First-principles data

At the r²SCAN + SOC level, MgAl2B28 in P1 shows a valence-band spin splitting of 0.00 meV and a conduction-band spin splitting of 0.00 meV.
According to DFT (r2SCAN), scheelite-type NaLaMo2O8 in I-4 has an elastic modulus c16 of 12.8 GPa.
According to r²SCAN+rVV10 shifted to the HSE06 gap, InSiAs in No. 44 has a calculated E_onset − Eg of 0.35 eV, a direct absorption onset at α = 10 μm⁻¹ of 2.19 eV, a direct absorption coefficient at 589 nm of 7.6 per μm and a maximum theoretical PV efficiency for a 0.5-micrometer-thick absorber (direct absorption only) of 24.3 %.
According to DFT (r2SCAN), Mg3RhPt2In3 in P-62m has an ε2^inter(3 eV) of 7.7 and an ε2^inter(5 eV) of 5.7.
At the hybrid DFT (HSE06) level, CaScPuO6 in P-31c shows a calculated band gap Eg of 3.08 eV.
According to DFT (r2SCAN), CaY₂ScSe₄ in No. 10 has an elastic modulus c46 of 24.1 GPa.
According to DFT (r2SCAN), Sc₂CoRu₃ in No. 166 has a V/N of 15.6 Å³ per atom.
According to DFT (r2SCAN), Ba₃Zn₉Al₂ in No. 71 has a wavelength of the dip in R(λ) of 490 nm and a dip reflectance of 58 %.